DFT results

With DFT-r2SCAN, we obtain for Nb6Ta3CuBa6K2O30 (P2/m) a magnetic moment of 0.0 μB/atom.
Calculations on Sn16Ca15TeO48 (P1) with B3LYP yield a magnetic moment of 0.0 μB/atom.